Co4Ni2Al5In in I4/mmm / DFT (r2SCAN) / D_calc 6.928 g cm⁻³ / mean nearest-neighbor separation 2.469 Å / unit-cell edge length a 4.037 Å / unit-cell parameter c 17.73 Å / Al–neighbour distance averaged over the 8 closest atoms 2.487 Å / In–neighbour distance averaged over the 8 closest atoms 2.582 Å